First-principles data

| crystal | symmetry | method | states at Fermi level with spin-orbit coupling [per eV per atom] |
|---|---|---|---|
| monoclinic UTe2Br | #12 | r²SCAN+rVV10 | 0.37 |
| BaPt2GaGe | I4mm | r2SCAN meta-GGA | 0.47 |
| tetragonal PuTc2Ge2C | #123 | r2SCAN meta-GGA | 0.85 |
| orthorhombic Zn2Sn | #44 | r2SCAN meta-GGA | 0.27 |